Simulation summary

formula; system; method; remark; harmonic wavenumber [cm-1]; harmonic wavenumber with D in place of H [cm-1]
α-cristobalite SiO2(101) with 4.9 single silanols per nm²; "band of the Si-O stretch of O bonded to Hf and Si (mixed with the symmetric N-C stretch of CH3 bonded to N; the lower in wavenumber of 2 such; one mode per cell) at the reacting site after the step Hf-O-H* + SiH(NMe2)3 → Hf-O-SiH(NMe2)2* + HNMe2 (earlier: HfCl4 binds at O-H and loses Cl as HCl, then H2O replaces the grafted group's Cl with OH, releasing HCl (three times)), 1.6 nm² cell"; r2SCAN+rVV10; "such values missed their lab check in r2SCAN+rVV10; the product may have lower forms"; 937; 934